- InScTe$_2$ (R3m): r2SCAN (remark: doubtful: the average over energy may be far from the value at the Fermi level itself, and can even change the other way) average DOS within approximately ±0.4 eV of the Fermi level 0.219 states/eV per atom
- Ga$_5$IrTi (P4/mmm), Si$_\text{Ga}$ center (11-fold site), 20% Si: HSE06 average DOS within approximately ±0.4 eV of the Fermi level 0.329 states/eV per atom
- RhTa$_2$C (R$\bar{3}$m), V$_\text{Ta}^{0}$ center, 28-atom cell: r²SCAN+SOC average DOS within approximately ±0.4 eV of the Fermi level 0.525 states/eV per atom
- Pd$_3$ScMg$_2$ (P4/mmm): r2SCAN average DOS within approximately ±0.4 eV of the Fermi level 0.428 states/eV per atom
- YbH$_2$O$_2$Cl (P2$_1$/m): PBEsol average DOS within approximately ±0.4 eV of the Fermi level 2.614 states/eV per atom
- Al$_8$Mn$_5$ (R3m): HLE17 average DOS within approximately ±0.4 eV of the Fermi level 0.512 states/eV per atom, DOS spin polarization near E$_F$ -34.63 %, largest on-site spin moment 3.075 Bohr magnetons
- Ti$_3$B$_4$ (C2/m), Ga$_\text{B}$ center (3-fold site), 1 in 20: r2SCAN average DOS within approximately ±0.4 eV of the Fermi level 0.360 states/eV per atom
- MnMg$_{15}$ (P$\bar{6}$m2), Cd$_\text{Mg}$ center (site 2 of 5), 1 in 30: r2SCAN average DOS within approximately ±0.4 eV of the Fermi level 0.393 states/eV per atom, DOS spin polarization near E$_F$ -12.02 %, total spin moment m$_s$ of the cell 8.303 Bohr magnetons, largest on-site spin moment 4.400 Bohr magnetons